Relaxed structures from a DFT study of atomic H adsorbed on Ru/Si-terminated CsCl-type RuSi(110) precovered with 12.3 O per nm²

They can include metastable forms and reference structures, such as a clean host or a free molecule. Learned potentials proposed many of the starting structures, and made any amorphous part.

A slab (HO12Ru32Si32), relaxed in rev-vdW-DF2 with the first 32 atoms held:
77
Lattice="10.1525 0 0 -3.3842 9.5719 0 0 0 22.5" pbc="T T F"
Ru 0.846 1.196 6
Si 3.384 1.196 6
Ru 5.922 1.196 6
Si 8.46 1.196 6
Si 0 3.59 6
Ru 2.538 3.59 6
Si 5.076 3.59 6
Ru 7.614 3.59 6
Ru -0.846 5.982 6
Si 1.692 5.982 6
Ru 4.23 5.982 6
Si 6.768 5.982 6
Si -1.692 8.375 6
Ru 0.846 8.375 6
Si 3.384 8.375 6
Ru 5.922 8.375 6
Si 0 0 8.072
Ru 2.538 0 8.072
Si 5.076 0 8.072
Ru 7.614 0 8.072
Ru -0.846 2.393 8.072
Si 1.692 2.393 8.072
Ru 4.23 2.393 8.072
Si 6.768 2.393 8.072
Si -1.692 4.786 8.072
Ru 0.846 4.786 8.072
Si 3.384 4.786 8.072
Ru 5.922 4.786 8.072
Ru -2.538 7.179 8.072
Si 0 7.179 8.072
Ru 2.538 7.179 8.072
Si 5.076 7.179 8.072
Ru 5.906 1.184 10.021
Ru 7.585 3.603 10.008
Ru -0.867 5.972 9.997
Ru 0.823 8.364 10.004
Ru 0.821 1.124 10.098
Si 3.436 1.204 10.119
Ru 2.521 3.528 10.097
Si 5.112 3.588 10.119
Si 0.045 3.67 10.14
Ru 4.223 5.913 10.087
Si 6.813 5.998 10.109
Si 1.748 6.06 10.142
Ru 5.909 8.315 10.098
Si -1.644 8.373 10.1
Si 3.433 8.464 10.144
Si 8.48 1.256 10.157
H 7.88 3.473 11.781
Ru 0.891 5.027 12.031
Ru 2.649 0.074 12.116
Ru 7.697 0.171 12.09
Ru 4.332 2.465 12.124
Ru -0.81 2.681 12.113
Ru 6.023 4.891 12.106
Ru -2.393 7.26 12.105
Ru 2.563 7.444 12.079
Si 0.396 0.648 12.571
Si 2.09 3.13 12.603
Si 5.5 7.816 12.632
Si 3.737 5.517 12.655
O 5.951 3.091 13.149
O 4.234 0.735 13.196
O 7.647 5.533 13.178
O -0.809 7.894 13.166
O 1.048 2.041 13.457
O 6.291 9.117 13.549
Si 7.367 2.295 13.627
O 2.982 4.289 13.581
Si -1.25 4.507 13.624
O 4.815 6.561 13.582
Si 0.639 7.117 13.586
Si 2.126 9.271 13.608
O 6.667 0.83 14.214
O -0.06 5.622 14.171
O 8.084 3.427 14.681
O 1.326 8.211 14.697

A slab (HO12Ru32Si32), relaxed in rev-vdW-DF2 with the first 32 atoms held:
77
Lattice="10.1525 0 0 -3.3842 9.5719 0 0 0 22.5" pbc="T T F"
Ru 0.846 1.196 6
Si 3.384 1.196 6
Ru 5.922 1.196 6
Si 8.46 1.196 6
Si 0 3.59 6
Ru 2.538 3.59 6
Si 5.076 3.59 6
Ru 7.614 3.59 6
Ru -0.846 5.982 6
Si 1.692 5.982 6
Ru 4.23 5.982 6
Si 6.768 5.982 6
Si -1.692 8.375 6
Ru 0.846 8.375 6
Si 3.384 8.375 6
Ru 5.922 8.375 6
Si 0 0 8.072
Ru 2.538 0 8.072
Si 5.076 0 8.072
Ru 7.614 0 8.072
Ru -0.846 2.393 8.072
Si 1.692 2.393 8.072
Ru 4.23 2.393 8.072
Si 6.768 2.393 8.072
Si -1.692 4.786 8.072
Ru 0.846 4.786 8.072
Si 3.384 4.786 8.072
Ru 5.922 4.786 8.072
Ru -2.538 7.179 8.072
Si 0 7.179 8.072
Ru 2.538 7.179 8.072
Si 5.076 7.179 8.072
Ru 0.858 1.232 10.007
Ru 2.546 3.62 10.009
Ru 4.232 6.01 10.008
Ru 5.93 8.402 10.017
Si 3.315 1.123 10.14
Ru 5.96 1.232 10.096
Si 8.464 1.155 10.099
Si 0.004 3.537 10.11
Ru 7.66 3.611 10.081
Si 1.702 5.935 10.104
Si 6.7 5.932 10.107
Ru -0.784 6.007 10.086
Si 3.394 8.322 10.109
Ru 0.895 8.404 10.091
Si 5.016 3.512 10.157
Si -1.734 8.294 10.177
Ru 5.775 4.677 12.031
Ru -1.011 9.479 12.046
Ru 9.266 2.24 12.101
Ru 3.995 2.262 12.056
Ru 0.802 4.631 12.103
Ru 2.494 7.02 12.105
Ru 7.381 7.008 12.08
Ru 4.173 9.445 12.099
Si -0.548 6.532 12.64
Si 1.157 8.921 12.635
Si 6.184 1.759 12.653
Si 7.946 4.121 12.669
O 9.218 0.507 13.123
O 0.697 2.932 13.228
O 2.43 5.286 13.17
O 4.088 7.726 13.164
Si 3.783 4.335 13.374
Si -3.12 8.945 13.513
O 5.402 0.486 13.585
O 7.041 2.917 13.585
O -1.376 5.297 13.599
Si 5.485 6.877 13.603
O 0.333 7.673 13.566
O 1.468 0.531 14.085
O 3.14 2.933 14.174
O 4.8 5.434 14.241
Si 1.638 2.185 14.347
O 6.223 7.99 14.671
H 1.209 2.434 15.734

A slab (HO12Ru32Si32), relaxed in rev-vdW-DF2 with the first 32 atoms held:
77
Lattice="10.1525 0 0 -3.3842 9.5719 0 0 0 22.5" pbc="T T F"
Ru 0.846 1.196 6
Si 3.384 1.196 6
Ru 5.922 1.196 6
Si 8.46 1.196 6
Si 0 3.59 6
Ru 2.538 3.59 6
Si 5.076 3.59 6
Ru 7.614 3.59 6
Ru -0.846 5.982 6
Si 1.692 5.982 6
Ru 4.23 5.982 6
Si 6.768 5.982 6
Si -1.692 8.375 6
Ru 0.846 8.375 6
Si 3.384 8.375 6
Ru 5.922 8.375 6
Si 0 0 8.072
Ru 2.538 0 8.072
Si 5.076 0 8.072
Ru 7.614 0 8.072
Ru -0.846 2.393 8.072
Si 1.692 2.393 8.072
Ru 4.23 2.393 8.072
Si 6.768 2.393 8.072
Si -1.692 4.786 8.072
Ru 0.846 4.786 8.072
Si 3.384 4.786 8.072
Ru 5.922 4.786 8.072
Ru -2.538 7.179 8.072
Si 0 7.179 8.072
Ru 2.538 7.179 8.072
Si 5.076 7.179 8.072
Ru 5.926 1.22 9.997
Ru 7.591 3.612 10.007
Ru -0.841 6.001 10.021
Ru 0.848 8.4 10.005
Si 8.4 1.126 10.14
Ru 0.907 1.244 10.098
Si 3.403 1.153 10.1
Si 5.076 3.542 10.108
Ru 2.591 3.623 10.098
Si 1.623 5.907 10.145
Si 6.782 5.949 10.119
Ru 4.295 6.013 10.088
Si -1.683 8.324 10.118
Si 3.327 8.297 10.142
Ru 5.975 8.413 10.097
Si -0.05 3.551 10.156
H 7.812 3.379 11.783
Ru 4.017 9.449 12.031
Ru 4.201 2.232 12.106
Ru 9.046 2.264 12.111
Ru 0.71 4.65 12.088
Ru 5.858 4.656 12.105
Ru 2.298 7.064 12.08
Ru 7.578 7.058 12.124
Ru -0.879 9.444 12.115
Si 1.213 1.807 12.569
Si 2.925 4.181 12.63
Si 6.206 8.954 12.601
Si 4.509 6.604 12.652
O 4.134 0.523 13.162
O 5.792 2.911 13.178
O 7.528 5.323 13.152
O -0.973 7.727 13.192
O 0.119 0.726 13.455
O 1.963 2.998 13.547
Si 7.178 2.069 13.623
Si -1.4 4.255 13.628
O 3.876 5.245 13.583
Si 0.428 6.87 13.607
O 5.417 7.724 13.58
Si 1.964 8.99 13.585
O 6.524 0.576 14.17
O -0.254 5.404 14.216
O 7.925 3.2 14.681
O 1.16 7.978 14.696

A slab (O12Ru32Si32), relaxed in rev-vdW-DF2 with the first 32 atoms held:
76
Lattice="10.1525 0 0 -3.3842 9.5719 0 0 0 22.5" pbc="T T F"
Ru 0.846 1.196 6
Si 3.384 1.196 6
Ru 5.922 1.196 6
Si 8.46 1.196 6
Si 0 3.59 6
Ru 2.538 3.59 6
Si 5.076 3.59 6
Ru 7.614 3.59 6
Ru -0.846 5.982 6
Si 1.692 5.982 6
Ru 4.23 5.982 6
Si 6.768 5.982 6
Si -1.692 8.375 6
Ru 0.846 8.375 6
Si 3.384 8.375 6
Ru 5.922 8.375 6
Si 0 0 8.072
Ru 2.538 0 8.072
Si 5.076 0 8.072
Ru 7.614 0 8.072
Ru -0.846 2.393 8.072
Si 1.692 2.393 8.072
Ru 4.23 2.393 8.072
Si 6.768 2.393 8.072
Si -1.692 4.786 8.072
Ru 0.846 4.786 8.072
Si 3.384 4.786 8.072
Ru 5.922 4.786 8.072
Ru -2.538 7.179 8.072
Si 0 7.179 8.072
Ru 2.538 7.179 8.072
Si 5.076 7.179 8.072
Ru 5.897 1.183 10.008
Ru 7.594 3.579 10.015
Ru -0.871 5.969 10.009
Ru 0.826 8.365 10.015
Ru 0.842 1.127 10.082
Si 3.434 1.209 10.108
Ru 2.519 3.535 10.093
Si 5.124 3.593 10.104
Si 0.041 3.671 10.139
Ru 4.227 5.913 10.082
Si 6.819 5.995 10.108
Ru 5.903 8.321 10.093
Si -1.644 8.379 10.104
Si 3.425 8.457 10.139
Si 8.509 1.274 10.152
Si 1.741 6.06 10.151
Ru 7.662 0.214 12.048
Ru 0.895 5 12.048
Ru 2.656 0.095 12.101
Ru 4.36 2.485 12.103
Ru -0.801 2.638 12.075
Ru 6.04 4.881 12.101
Ru -2.408 7.271 12.103
Ru 2.582 7.423 12.075
Si 0.408 0.712 12.626
Si 2.111 3.11 12.631
Si 3.791 5.498 12.626
Si 5.495 7.897 12.63
O 5.964 3.121 13.142
O -0.805 7.907 13.143
O 4.249 0.752 13.168
O 7.634 5.538 13.167
O 1.256 1.95 13.56
Si 7.407 2.339 13.559
O 3 4.305 13.568
Si -1.247 4.503 13.567
O 4.641 6.736 13.559
Si 0.638 7.125 13.559
O 6.385 9.091 13.569
Si 2.137 9.288 13.567
O 6.704 0.846 14.133
O -0.064 5.633 14.134
O 8.112 3.439 14.657
O 1.343 8.225 14.657
